DFT results

ordered InSe0.75S0.25, neutral vacancy on the indium sublattice (site 8 of 8) in a sheet, 32 atoms per supercell; DFT (r2SCAN) (remark: doubtful); ionization energy: 5.94 eV
Pb4S2SeTe (C2/m), (100) surface, 7.0 Å film; HSE06@PBE; ionization energy: 5.59 eV